Calculated properties

We ran SevenNet-0 (machine-learned potential) on LiCoIrSi [P3m1] ((3+3) SL) and found that its G_H is 53.60 GPa, its VRH-averaged elastic modulus E is 147.4 GPa, its Poisson's ratio from the Hill-averaged bulk and shear moduli is 0.375, its longitudinal wave speed c_L in a polycrystal is 5.109 km/s, its transverse sound velocity v_t of the polycrystalline aggregate is 2.284 km/s and its θ_D from elastic constants is 339.2 K.

We ran PET-OMat-S (machine-learned potential) on Y₂Pt₄PbGe [P6̄m2] ((2+2) SL) and found that its volume per atom is 20.3 Å3/atom.

When MgSiAsP [P4̄] ((2+2) SL) is calculated with PBEsol+D3(BJ) (remark: doubtful: it includes the strain energy of another functional's geometry), the E_form is -0.31 eV per atom.

We ran r2SCAN on Hf₄InGaC₂ [R3̄m] ((1+1) SL) and found that its density of states within about 0.4 eV of the Fermi energy is 0.262 states/eV per atom.

When Nb₂Cr₃Co [R3̄m] is calculated with PBEsol, the E_form is -0.06 eV per atom.

We ran GW (G₀W₀@r2SCAN) on SiGeO₄ [P222₁] ((2+2) SL) and found that its theoretical band gap is 8.13 eV.

When Ca₂MgBeSb₂H₂ [P3m1] ((1+1) SL) is calculated with PET-MAD-S 1.6 (machine-learned potential), the G_H is 26.33 GPa, the VRH-averaged elastic modulus E is 65.93 GPa, the elastic stiffness constant C11 is 90.24 GPa, the elastic stiffness constant C12 is 36.61 GPa, the elastic stiffness constant C13 is 23.05 GPa and the elastic stiffness constant C33 is 63.00 GPa.

When BaSrNi₂Zn₂Si₂Ge₂ [P2] ((2+2) SL) is calculated with PBEsol, the density of states within about 0.4 eV of the Fermi energy is 0.495 states/eV per atom.

When Sr₂SiGeO₆ [Pmma] ((2+2) SL) is calculated with SevenNet-l3i5 (machine-learned potential), the E_form is -2.44 eV per atom.

We ran PBEsol+SOC on OsRuN₄ [P2/m] ((1+1) SL) (remark: doubtful: it includes the strain energy of another functional's geometry) and found that its E_form is 0.22 eV per atom.

When an isolated sheet of GaTeSiAs (bilayer, parallel stacking, Te over Si) is calculated with HSE06+D3 (remark: doubtful), the IP is 5.77 eV.

When an isolated sheet of PbZnSeTe (bilayer, 180° twist, Se above a hollow site) is calculated with HSE06+D3, the theoretical direct band gap is 1.739 eV and the interlayer binding energy of the bilayer is 0.203 J/m2.

We ran optPBE-vdW on Cu₄TiGeSe₆ [Cm] (remark: doubtful: it includes the strain energy of another functional's geometry) and found that its E_form is -0.39 eV per atom.

We ran PBEsol+U on Sr2FeRuO6 [Fm-3m] and found that its density of states within about 0.4 eV of the Fermi energy is 0.367 states/eV per atom, its spin polarization near E_F is 29.34 % and its maximum spin magnetic moment on a single atom is 3.993 μ_B.

We ran PBEsol on NbPt₃ [I4/mmm] and found that its E_form is -0.68 eV per atom.

We ran SCAN on TaWS₄ [R3m] ((1+1) SL) and found that its density of states within about 0.4 eV of the Fermi energy is 0.331 states/eV per atom.

We ran PBEsol on InCu₅ [P3̄m1] and found that its E_form is 0.20 eV per atom.

When Ag₂SnP₂ [P3̄m1] is calculated with RPA@r2SCAN, the E_form is 0.19 eV per atom.

When MnCo2Sn [Fm-3m] is calculated with HSE06, the theoretical band gap is 0.00 eV.

When TiAlRu [Pmmm] ((1+1) SL) is calculated with optB88-vdW, the density of states within about 0.4 eV of the Fermi energy is 0.755 states/eV per atom.

When CuInSeS [I212121] (1 + 1 superlattice) is calculated with SevenNet-0 (machine-learned potential), the volume per atom is 23.5 Å3/atom.

When ZrTiSe₂S₂ [P2/m] ((2+2) SL) is calculated with rev-vdW-DF2, the density of states within about 0.4 eV of the Fermi energy is 0.242 states/eV per atom.

When an isolated sheet of Ge₂SeTe is calculated with LDA (remark: doubtful), the electron affinity is 3.75 eV.

When an isolated sheet of Mn₂Ga₂Se₅ (bilayer, parallel stacking, Se over Ga) is calculated with BEEF-vdW, the work function Φ is 4.31 eV.